| formula | space group | case | method | remark | softest optical mode frequency at q = 0 (negative if unstable) [cm⁻¹] |
|---|---|---|---|---|---|
| Cd2Zn4Se3Te3 | P3m1, #156 | - | Stillinger-Weber (force field) | - | 29.69 |
| Zr3Ru4Ge4 | Immm, #71 | - | PET-OMAD-S (machine-learned potential) | - | 90.63 |
| Zr2Fe2Cu | C2/c, #15 | - | PBEsol | - | 90.09 |
| Cr4Mo | R-3m, #166 | - | PET-OMat-S (machine-learned potential) | - | 232.6 |
| TaRuFeIn | F-43m, #216 | - | PBEsol | - | 151.2 |
| CaZn2O3 | P3m1 | at 12 GPa | PBEsol | - | 21.82 |
| CrAs2 | Pnnm, #58 | - | PET-OMat-S (machine-learned potential) | not the ground state | 87.42 |
| Ni2Ag6In | Immm, #71 | - | PBEsol | - | 80.72 |